1. AgFeInPd (F4̄3m, No. 216): DFT (r2SCAN) magnetic moment per atom 0.85 Bohr magnetons per atom
2. MoNa₂O₄V (C2/m, No. 12), (010) plane strained biaxially by +1.5%: DFT (PBEsol) (remark: doubtful) magnetic moment per atom 0.10 Bohr magnetons per atom